Calculated properties

An O atom (neighbours Ga at 1.85 Å (which has 4 O), Zn at 2.04 Å (3 O), Zn at 2.05 Å (5 O), In at 2.14 Å (5 O)) in underdense amorphous InGaZnO₄ of density 5.53 g/cm³ (sample 3, generated by quenching, no defect introduced, smeared by 1 eV, energy axis anchored to the peak position measured for ZnO) was studied in r2SCAN with half a core hole (remark: such values missed their lab check; a learned potential made the glass), where its onset of the O K-edge absorption (where the cross-section reaches 0.25 Mb) equals 532.53 eV, its centroid of the O K-edge absorption (over 528 to 548 eV) equals 539.02 eV, its peak energy of the O K-edge absorption (1st of 2 peaks) equals 535.3 eV and its peak energy of the O K-edge absorption (2nd of 2 peaks) equals 539.2 eV.